crystal & symmetry & system & method & calculated largest gap near E$_{F}$ [eV] & calculated E$_{LUMO}$ − E$_{HOMO}$ [eV] & measured \\
\hline
Cu$_{3}$Te$_{3}$Y & #148 & neutral yttrium monovacancy, 28-atom cell & r²SCAN & 0.571 & 0.000 & undoped Cu3Te3Y (trigonal, P-3): band gap = 0.72 eV (thermal gap from conductivity) \\